First-principles data

Hg3AsClI2 (Pm) was studied in r²SCAN+SOC, where its reciprocal of the direction-averaged inverse hole effective mass equals 0.154 m_0. diphosphorus trisulfide (Pnma) was studied in PBEsol+D3(BJ), where its reciprocal of the direction-averaged inverse hole effective mass equals 0.676 m_0.